compound & space group & case & method & remark & result \\
\hline
cubic Ir & Fm$\bar{3}$m & (111) cleavage through a layer of substitutional Ag on Ir sites, 1 Ag per 4 primitive in-plane unit cells (planar density 3.91 × 10¹⁴ cm⁻²), electrically neutral cell, fracture plane between layers initially 2.22 Å apart & r2SCAN & - & rigid decohesion energy at an opening of 0.25 Å 0.486 J m⁻²; rigid decohesion energy at an opening of 0.45 Å 1.195 J m⁻²; rigid decohesion energy at an opening of 0.65 Å 1.914 J m⁻²; rigid decohesion energy at an opening of 0.9 Å 2.681 J m⁻²; rigid decohesion energy at an opening of 1.4 Å 3.680 J m⁻²; rigid decohesion energy at an opening of 2.2 Å 4.332 J m⁻² \\
hexagonal Ru & P6$_3$/mmc & (0001) cleavage through a layer of substitutional Sn on Ru sites, 1 Sn per 4 primitive in-plane unit cells (planar density 3.95 × 10¹⁴ cm⁻²), electrically neutral cell, fracture plane between layers initially 2.13 Å apart & r2SCAN & r2SCAN probably overstates the clean faces' magnetism & rigid decohesion energy at an opening of 2.2 Å 4.300 J m⁻²; decohesion energy for complete rigid separation 4.679 J m⁻² \\
cubic BeTe & F$\bar{4}$3m & (100) cleavage, fracture surfaces ending in Be and Te layers respectively, originally 1.42 Å apart & r2SCAN & - & rigid decohesion energy at an opening of 0.15 Å 0.057 J m⁻²; rigid decohesion energy at an opening of 0.3 Å 0.214 J m⁻²; rigid decohesion energy at an opening of 0.45 Å 0.447 J m⁻²; rigid decohesion energy at an opening of 0.6 Å 0.734 J m⁻²; rigid decohesion energy at an opening of 0.8 Å 1.169 J m⁻²; rigid decohesion energy at an opening of 0.95 Å 1.514 J m⁻² \\
hexagonal Zr & P6$_3$/mmc & (10$\bar{1}$0) cleavage, interlayer spacing 1.87 Å at the cleavage plane & r2SCAN & r2SCAN probably overstates the clean faces' magnetism & rigid decohesion energy at an opening of 0.15 Å 0.059 J m⁻²; rigid decohesion energy at an opening of 0.3 Å 0.216 J m⁻²; rigid decohesion energy at an opening of 0.45 Å 0.429 J m⁻²; rigid decohesion energy at an opening of 0.6 Å 0.674 J m⁻²; rigid decohesion energy at an opening of 0.8 Å 1.023 J m⁻²; rigid decohesion energy at an opening of 1.05 Å 1.457 J m⁻² \\